Calculated properties

CsSmCdTe3 in Cmcm by r2SCAN+rVV10 -> Cs a-axis RMS displacement at 298 K 0.149 Å, square root of the b-axis mean-square displacement of Cs at 298 K 0.146 Å, u_rms,∥c(Cs, 298 K) 0.192 Å, Sm a-axis RMS displacement at 298 K 0.104 Å, square root of the b-axis mean-square displacement of Sm at 298 K 0.139 Å, u_rms,∥c(Sm, 298 K) 0.108 Å